Simulation summary

a free-standing (001) film of 4 cation layers cut from polar orthorhombic (Pca21) HfO2, polar axis c, with 2 H2O taken up on each face and 1 × (H⁺ taken off on the positive face and H⁺ added on the negative face) per 26 Å² cell
functional: r2SCAN+rVV10
remark: not checked against measurements; rough, as the bare film leaves this phase
energy change from the bare film (per cell, taking up H2O, negative if favorable): -6.995 eV

free-standing (011) slab of polar orthorhombic (Pca21) ZrO2 with 4 cation layers, polar axis [001], adsorbed species: OH⁻ (positive face) and H⁺ (negative face), 1 each per 38 Å²
functional: PBEsol on r2SCAN+rVV10 geometries
remark: not checked against measurements; rough, as the bare film leaves this phase
energy change from the bare film (per pair of charges put on the faces, taking up H2O, negative if favorable): -0.602 eV